First-principles data

compound, symmetry, case, functional, remark, result
Hf₂TiVN₄, #166, -, rVV10+U, -, "near-Fermi-level density of states (DOS, window half-width ≈ 0.4 eV) 0.489 states/eV per atom"
Ba₂Au₆Tl₃In₃, #6, -, HISS, -, volume per atom 25.2 A^3/atom
Ta2AlC MAX phase, P63/mmc, "Sn substituting for Al, 1 in 8", GGA-PBEsol, -, "near-Fermi-level density of states (DOS, window half-width ≈ 0.4 eV) 0.330 states/eV per atom"
FeRh2Pt, P4/mmm, "neutral Rh vacancy, 32-atom cell", r²SCAN, -, average outward relaxation of the first-neighbor shell around the defect -0.027 Å; displacement d_max of the most displaced host atom 0.047 Å
GeSiO4, I-4, "Al substituting for Ge, 1 in 5", GGA-PBEsol, -, substitutional energy -0.79 eV
RuIr₃, #139, "Co atom occupying an Ir lattice site (site 2 of 2), substitution level 1/24", r²SCAN+rVV10, doubtful, substitutional energy 0.34 eV
TiV₅, #12, "Hf atom occupying a Ti lattice site, substitution level 1/4", optB88-vdW, doubtful: it includes the strain energy of another functional's geometry, substitutional energy 0.40 eV
ordered LuAl₀.₇₅Ga₀.₂₅C, #8, -, r²SCAN+SOC, doubtful: it includes the strain energy of another functional's geometry, LuAlC–LuGaC mixing energy (Cmcm endmembers as reference) -1.412 meV atom⁻¹